zinc telluride, Pd at an interstitial site by r2SCAN+rVV10 with HSE06 band edges (remark: a lower state may be missing; such peaks were too low in GaN) → peak emission energy E_em for electron capture at charge +1 (if radiative) 1.95 eV
aqueous-phase scission of the zirconium–oxygen bond in ZrF₃-OZr(OH)₃ (a molecular model for ZrO₂) by the OH⁻ ion, 3 additional explicit water molecules, 1 M etchant, hydrolysis by ωB97M-V/SMD//B3LYP-D4 (remark: this method missed its lab check; the metal has fewer neighbors than in many solids, so may react far more easily than its film; the metal may hold too few waters; ωB97M-V's barriers on metals are below measured ones; forms with a further bridge, which can be much lower, were left out) → Δ‡G at 25 °C (greatest increase from the reactants or any preceding local minimum) 61.7 kJ/mol, log10 of the pseudo-first-order Eyring rate constant per bond in s⁻¹ at 25 °C and 1 mol/L etchant 2.0
F on N's site with added H near the interface of Al2O3 on GaN(0001), d = 6.2 Å into GaN, interface 1: Ga-polar GaN(0001)/Al₂O₃ by HSE06 (remark: one site in one model) → net spin moment, q = +1 0.00 μ_B
ordered Hf₀.₅Zr₀.₅O₂ (#2), Re replacing Zr, ordered alloy by r2SCAN → Bader charge of the Re atom in charge state +3 3.07 e, Bader charge of the Re atom in charge state +2 2.83 e, Bader charge of the Re atom in charge state +1 2.58 e, Bader charge of the Re atom in charge state 0 2.28 e, Bader charge of the Re atom in charge state -1 1.90 e, Bader charge of the Re atom in charge state -2 1.56 e
non-crystalline In-Zn oxide of metal composition In:Zn = 2:1, O atom (bonded to 2 In and 2 Zn; 3.24 Å from the defect) at an O vacancy (charge 0; the missing O was bonded to 3 In; nearest metals In at 1.9 Å, In at 2.0 Å, In at 2.5 Å, Zn at 3.0 Å and Zn at 3.1 Å) by r2SCAN (remark: not checked against measurements; a learned potential made the glass; with the core hole its sign may differ) → initial-state contribution to the O 1s binding energy shift from the average over O atoms in the defect-free film -0.07 eV, initial-state contribution to the O 1s binding energy shift, referenced to the same atom with no defect present -0.15 eV
gas-phase ligand exchange Hf(N(CH3)2)4 + Zn(C2H5)2 → Hf(N(CH3)2)3(C2H5) + Zn(N(CH3)2)(C2H5) by collision-limit rate theory on PW6B95-D3(BJ)//ωB97X-D3(BJ) (remark: not checked against measurements; no saddle was found, and the real rate may be far lower) → log10 of an upper bound on the high-pressure-limit rate coefficient in cm³ molecule⁻¹ s⁻¹ at 100 °C -18.7, log10 of an upper bound on the high-pressure-limit rate coefficient in cm³ molecule⁻¹ s⁻¹ at 200 °C -16.5, log10 of an upper bound on the high-pressure-limit rate coefficient in cm³ molecule⁻¹ s⁻¹ at 300 °C -15.1, log10 of an upper bound on the high-pressure-limit rate coefficient in cm³ molecule⁻¹ s⁻¹ at 400 °C -14.1
amorphous In-Ga oxide (In:Ga = 1:5), H atom (neighbours Ga at 1.71 Å (which has 4 O), In at 1.80 Å (4 O); nearest O at 2.25 and 2.37 Å) at interstitial H (charge -1; as H on metal; nearest metals Ga at 1.7 Å, In at 1.8 Å, Ga at 2.3 Å, In at 2.8 Å and Ga at 3.6 Å) by LAK on r2SCAN geometries (remark: such values missed their lab check, which had only other elements; a learned potential made the glass; usually not the lowest form at this charge) → ²H quadrupolar coupling constant (C_Q) 0.075 MHz, EFG tensor asymmetry 0.27
perovskite BaTiO3 with 1 La for Ba and 1 Li for Ba in 8 formula units, lowest arrangement found, stress-free, space group P4mm by r2SCAN+rVV10 (remark: not checked against measurements) → average bond length d_av of Ba 2.813 Å, minimum first-shell bond length R_min of Ba 2.742 Å, effective CN of Ba atoms 11.8, maximum barium offset with respect to its site in the ideal structure 0.20 Å, average bond length d_av of Li 2.107 Å, minimum first-shell bond length R_min of Li 2.107 Å